Calculated properties

formula, system, theory, remark, result
Si-Si bond cleavage in Si(SiH3)2(OH)-SiH3 (a cluster model of silicon) by HF in aqueous solution, "no further explicit waters, etchant at 1 mol/L, direct path with no adduct", DLPNO-CCSD(T)/CBS//B3LYP-D4 plus ωB97M-V/SMD solvation, this method missed its lab check, "Gibbs energy of the reactant complex relative to the separated reactants (25 °C) 6.8 kJ/mol; Gibbs energy of the transition state relative to the separated reactants (Si-F forms, Si-Si breaks and H transfer, 25 °C) 177.0 kJ/mol; Gibbs energy of the product complex relative to the separated reactants (25 °C) -98.9 kJ/mol"
OH⁻-induced Si–Si bond breaking in water at a SiH-Si vertex of the H-passivated Si10 cage mimicking Si(111), "3 further explicit waters, etchant at 1 mol/L, direct path with no adduct", ωB97M-V/C-PCM//B3LYP-D4, this method missed its lab check, "Gibbs energy of the reactant complex relative to the separated reactants (25 °C) 38.4 kJ/mol; Gibbs energy of the first transition state relative to the separated reactants (Si-O forms, Si-Si breaks and H transfer, 25 °C) 65.2 kJ/mol; Gibbs energy of the intermediate relative to the separated reactants (with the bond broken and a new group on the center, 25 °C) 18.1 kJ/mol; Gibbs energy of the second transition state relative to the separated reactants (H transfer, 25 °C) 47.9 kJ/mol; Gibbs energy of the product complex relative to the separated reactants (25 °C) -47.1 kJ/mol"
"aqueous reaction Si(OSiH3)3-NHSiH3 + H3O⁺ (acid hydrolysis of the Si-N bond, silicon oxynitride cluster model)", "3 further explicit waters, etchant at 1 mol/L, associative path", ωB97M-V/C-PCM//B3LYP-D4, this method missed its lab check, "Gibbs energy of the reactant complex relative to the separated reactants (25 °C) 43.6 kJ/mol; Gibbs energy of the first transition state relative to the separated reactants (Si-O forms, 25 °C) 46.5 kJ/mol; Gibbs energy of the intermediate relative to the separated reactants (adduct, 25 °C) 34.6 kJ/mol; Gibbs energy of the second transition state relative to the separated reactants (Si-N breaks and H transfer, 25 °C) 54.4 kJ/mol; Gibbs energy of the product complex relative to the separated reactants (25 °C) -31.1 kJ/mol"
aqueous hydrolysis of the silicon model compound SiH2(OH)-Si(OH)3 at the Si-Si bond, "3 further explicit waters, in pure water, associative path", LC-ωPBE-D3(BJ)/SMD//B3LYP-D4, this method missed its lab check, "Gibbs energy of the reactant complex relative to the separated reactants (25 °C) 5.8 kJ/mol; Gibbs energy of the first transition state relative to the separated reactants (Si-O forms and H transfer, 25 °C) 94.4 kJ/mol; Gibbs energy of the first intermediate relative to the separated reactants (adduct, 25 °C) 92.6 kJ/mol; Gibbs energy of the second transition state relative to the separated reactants (Si-Si breaks, 25 °C) 126.4 kJ/mol; Gibbs energy of the second intermediate relative to the separated reactants (with the bond broken and a new group on the center, 25 °C) 100.0 kJ/mol; Gibbs energy of the third transition state relative to the separated reactants (3 H transfers, 25 °C) 98.8 kJ/mol"